Relaxed structures from a DFT study of the aqueous equilibrium [Cu(H2O)6]²⁺ + C6H5O3⁻ ⇌ [Cu(C6H5O3)(H2O)4]⁺ + 2 H2O; ligand, in any protonation state: maltolate

They can include metastable forms and fragments. Learned potentials proposed many of the starting structures.

A dissolved species (6 C, 1 Cu, 11 H and 6 O atoms, charge +1, doublet), relaxed in B3LYP-D4 in a continuum of water:
24
pbc="F F F"
Cu 0.255 0.437 -1.68
C -1.438 0.948 2.901
C -0.309 0.178 2.319
O 0.396 -0.539 3.229
C 1.444 -1.289 2.894
C 1.881 -1.389 1.605
C 1.187 -0.667 0.599
O 1.505 -0.687 -0.649
C 0.056 0.141 0.987
O -0.569 0.807 0.028
H -1.948 1.521 2.118
H -1.073 1.642 3.676
H -2.165 0.268 3.377
H 1.89 -1.794 3.751
H 2.742 -2.012 1.36
O -1.158 -1.246 -2.39
O 1.4 0.297 -3.339
O -0.778 1.948 -2.569
H -1.894 -1.34 -1.764
H -1.584 -1.062 -3.242
H 1.86 -0.555 -3.428
H 0.934 0.434 -4.181
H -1.03 1.793 -3.495
H -1.604 2.163 -2.105

A dissolved species (6 C, 1 Cu, 13 H and 7 O atoms, charge +1, doublet), relaxed in B3LYP-D4 in a continuum of water:
27
pbc="F F F"
Cu -0.998 1.186 0.434
C 1.383 -1.808 -2.656
C 1.352 -1.703 -1.175
O 2.137 -2.611 -0.543
C 2.238 -2.67 0.785
C 1.553 -1.817 1.6
C 0.71 -0.839 1.008
O 0.02 0.012 1.68
C 0.619 -0.794 -0.435
O -0.171 0.125 -0.966
H 2.41 -1.669 -3.033
H 1.041 -2.805 -2.98
H 0.734 -1.046 -3.103
H 2.912 -3.459 1.12
H 1.655 -1.89 2.683
O -2.997 -0.173 0.659
O -1.869 2.292 1.91
O -2.024 2.297 -0.954
O 0.744 2.862 0.545
H 1.583 2.45 0.285
H -3.377 -0.361 -0.214
H -2.554 1.788 2.381
H -2.141 3.227 -0.698
H -1.577 2.318 -1.817
H -1.237 2.575 2.592
H -2.752 -1.045 1.007
H 0.605 3.561 -0.114

A dissolved species (6 C, 1 Cu, 9 H and 5 O atoms, charge +1, doublet), relaxed in B3LYP-D4 in a continuum of water:
21
pbc="F F F"
Cu 2.011 0.12 -0.347
C -2.073 -0.022 2.349
C -1.82 -0.077 0.888
O -2.939 -0.194 0.135
C -2.91 -0.255 -1.195
C -1.74 -0.205 -1.897
C -0.529 -0.084 -1.171
O 0.639 -0.028 -1.719
C -0.587 -0.02 0.266
O 0.568 0.09 0.91
H -1.126 0.062 2.894
H -2.601 -0.931 2.682
H -2.709 0.844 2.596
H -3.904 -0.348 -1.633
H -1.745 -0.259 -2.986
O 3.47 0.21 -1.705
O 3.379 0.203 1.107
H 3.196 -0.062 -2.598
H 4.277 -0.294 -1.503
H 4.132 0.801 0.954
H 3.01 0.45 1.973

A dissolved species (6 C, 1 Cu, 15 H and 8 O atoms, charge +1, doublet), relaxed in B3LYP-D4 in a continuum of water:
30
pbc="F F F"
Cu -1.106 -0.59 -0.921
C 1.264 2.648 -0.072
C 1.392 1.543 0.916
O 2.573 1.553 1.582
C 2.865 0.624 2.499
C 2.005 -0.377 2.811
C 0.735 -0.478 2.142
O -0.076 -1.419 2.373
C 0.436 0.573 1.166
O -0.735 0.59 0.554
H 0.208 2.837 -0.3
H 1.729 3.565 0.319
H 1.777 2.383 -1.013
H 3.849 0.773 2.944
H 2.283 -1.118 3.562
O -3.293 0.281 -1.032
O 1.105 -1.399 -1.193
O -0.554 0.824 -2.378
O -1.607 -1.819 -2.493
O -1.604 -2.132 0.372
H -3.962 -0.395 -1.221
H -3.56 0.655 -0.177
H 1.076 -2.146 -1.81
H 1.527 -1.758 -0.397
H 0.415 0.882 -2.426
H -0.84 1.715 -2.118
H -2.247 -2.511 -2.254
H -2.004 -1.346 -3.243
H -2.546 -2.085 0.6
H -1.106 -1.872 1.209

A dissolved species with 12 outer waters (6 C, 1 Cu, 37 H and 19 O atoms, charge +1, doublet), relaxed in B3LYP-D4 in a continuum of water:
63
pbc="F F F"
Cu -0.401 0.954 0.477
C 2.01 -1.492 -3.08
C 1.881 -1.721 -1.619
O 2.552 -2.809 -1.169
C 2.572 -3.153 0.118
C 1.913 -2.435 1.07
C 1.18 -1.286 0.669
O 0.516 -0.541 1.477
C 1.184 -0.933 -0.728
O 0.524 0.167 -1.077
H 2.978 -1.014 -3.311
H 1.965 -2.449 -3.621
H 1.21 -0.833 -3.437
H 3.159 -4.053 0.302
H 1.945 -2.744 2.114
O -2.284 -0.632 0.27
O -1.221 1.834 2.082
O -1.425 2.247 -0.68
O 1.589 2.316 1.172
H 1.511 2.272 2.148
H -2.613 -0.673 -0.654
H -2.029 1.344 2.39
H -1.194 3.216 -0.586
H -1.343 2.02 -1.633
H -0.59 1.906 2.841
H -1.952 -1.549 0.446
H 2.406 1.82 0.933
O 0.817 2.022 3.849
H 0.913 1.082 4.149
H 0.844 2.578 4.642
O 0.964 -0.66 4.163
H 0.202 -1.056 4.612
H 0.759 -0.723 3.198
O 2.345 1.94 -2.091
H 1.619 1.354 -1.769
H 2.069 2.833 -1.832
O 3.813 1.063 0.089
H 3.447 1.383 -0.77
H 4.623 1.576 0.226
O -1.195 -3.193 -2.226
H -1.819 -2.448 -2.394
H -1.568 -3.946 -2.708
O -0.867 4.831 -0.399
H 0.112 4.91 -0.257
H -1.054 5.336 -1.205
O -1.448 -3.226 0.539
H -2.262 -3.733 0.755
H -1.328 -3.332 -0.433
O 1.78 4.825 0.186
H 1.779 3.903 0.557
H 2.394 4.801 -0.563
O -3.468 0.406 2.452
H -3.468 -0.261 3.155
H -3.174 -0.074 1.635
O -2.836 -0.968 -2.441
H -3.691 -0.957 -2.895
H -2.295 -0.246 -2.844
O -3.795 -4.563 1.269
H -3.706 -5.527 1.328
H -4.518 -4.425 0.636
O -1.049 0.957 -3.082
H -0.339 0.546 -2.529
H -0.637 1.211 -3.921

A dissolved species with 12 outer waters (6 C, 1 Cu, 35 H and 18 O atoms, charge +1, doublet), relaxed in B3LYP-D4 in a continuum of water:
60
pbc="F F F"
Cu 1.409 0.448 -0.136
C 0.15 1.865 4.43
C 1.189 0.937 3.916
O 1.933 0.348 4.883
C 2.915 -0.511 4.606
C 3.238 -0.857 3.328
C 2.498 -0.276 2.263
O 2.707 -0.525 1.02
C 1.447 0.651 2.593
O 0.767 1.182 1.576
H -0.499 2.196 3.611
H 0.619 2.75 4.891
H -0.46 1.367 5.199
H 3.407 -0.887 5.503
H 4.046 -1.562 3.133
O -0.24 -1.183 -0.254
O 2.356 -0.203 -1.774
O 0.392 1.764 -1.259
H -0.928 -0.809 0.334
H -0.668 -1.241 -1.147
H 2.645 -1.142 -1.62
H 1.739 -0.18 -2.551
H 0.299 1.383 -2.17
H -0.534 1.969 -0.956
O -3.579 -1.698 1.019
H -3.13 -2.542 1.18
H -2.923 -1.008 1.269
O -1.882 0.433 1.455
H -0.96 0.704 1.671
H -2.137 1.078 0.756
O 0.378 0.286 -3.509
H -0.341 -0.372 -3.353
H 0.394 0.498 -4.472
O -1.768 4.559 1.015
H -1.797 5.416 0.564
H -0.808 4.394 1.205
O -0.616 -4.165 -2.748
H -0.163 -4.137 -1.871
H -1.315 -4.83 -2.651
O 0.825 3.895 1.526
H 1.392 4.137 0.779
H 0.815 2.904 1.528
O -3.978 -1.359 -1.688
H -3.857 -1.469 -0.712
H -4.393 -0.49 -1.794
O -2.122 2.356 -0.483
H -2.777 2.455 -1.19
H -2.087 3.227 -0.001
O 0.515 0.95 -6.177
H 0.87 0.231 -6.723
H -0.343 1.159 -6.579
O 3.203 -2.591 -0.814
H 3.275 -2.06 0.004
H 2.377 -3.108 -0.675
O -1.439 -1.54 -2.683
H -2.384 -1.467 -2.399
H -1.241 -2.503 -2.779
O 0.702 -3.718 -0.362
H 0.304 -2.836 -0.149
H 0.564 -4.274 0.42
